Within MACE-MPA-0 (machine-learned potential), AlMnPd6 (P4/mmm) is found to have a V/N of 15 Å^3/atom.